crystal & symmetry & case & functional & remark & substitution energy E$_{sub}$ [eV] \\
\hline
LaAg2Al3 & P6/mmm & Y substituting for La, 1 in 9 & r2SCAN+SOC & doubtful: it includes the strain energy of another functional's geometry & 0.36 \\
K4 O4 Sn1 & P$\bar{1}$ & Sr$_{K}$ defect (site 4 of 4), 1 in 16 & r2SCAN+rVV10 & - & -1.02 \\
Cu2 Ga1 Te4 Zn1 & I$\bar{4}$2m & In$_{Zn}$ defect, 1 in 4 & SevenNet-0 (machine-learned potential) & - & -0.04 \\
Br1 Cu1 Hg1 Se1 & Pmma & In$_{Hg}$ defect (site 2 of 2), 1 in 8 & vdW-DF3-opt1 & doubtful: it includes the strain energy of another functional's geometry & 0.06 \\